First-principles data

FeVO3 [C2/m] was studied in DFT-r2SCAN, where its gain of the lowest order found, collinear or not, over the try's own equals 0.0 meV per magnetic atom, its gain of a non-collinear order with the crystal held equals 0.0 meV per magnetic atom, its gain of a non-collinear order over the lowest collinear one equals 0.0 meV per magnetic atom, its gain of a non-coplanar order over the lowest flat or collinear one equals 0.0 meV per magnetic atom, its lead of the lowest order, collinear or not, over parallel spins equals 52 meV per magnetic atom and its magnetisation with spins free to turn equals 0.69 T.

Within r²SCAN+U, monoclinic Fe2WO6 [Cc] is found to have a gain of the lowest order found, collinear or not, over the try's own of 0.8 meV per magnetic atom, a gain of a non-collinear order with the crystal held of 0.8 meV per magnetic atom, an angle between the nearest spins that lie on no one line of 23 °, a gain of a non-collinear order over the lowest collinear one of 0.8 meV per magnetic atom, a gain of a non-coplanar order over the lowest flat or collinear one of 0.0 meV per magnetic atom and a lead of the lowest order, collinear or not, over parallel spins of 212 meV per magnetic atom.

Within r²SCAN+U, rhombohedral Cu3MgGeTc3O12 [R3] is found to have a gain of the lowest order found, collinear or not, over the try's own of 13.5 meV per magnetic atom, a gain of a non-collinear order with the crystal held of 11.9 meV per magnetic atom, an angle between the nearest spins that lie on no one line of 121 °, a gain of a non-collinear order over the lowest collinear one of 13.5 meV per magnetic atom, a gain of a non-coplanar order over the lowest flat or collinear one of 0.0 meV per magnetic atom and a lead of the lowest order, collinear or not, over parallel spins of 167 meV per magnetic atom.

Within r²SCAN+U, CaCu2MnTc4O12 [Immm] is found to have a gain of the lowest order found, collinear or not, over the try's own of 9.3 meV per magnetic atom, a gain of a non-collinear order with the crystal held of 12.4 meV per magnetic atom, an angle between the nearest spins that lie on no one line of 112 °, a gain of a non-collinear order over the lowest collinear one of 9.3 meV per magnetic atom, a gain of a non-coplanar order over the lowest flat or collinear one of 0.0 meV per magnetic atom and a lead of the lowest order, collinear or not, over parallel spins of 195 meV per magnetic atom.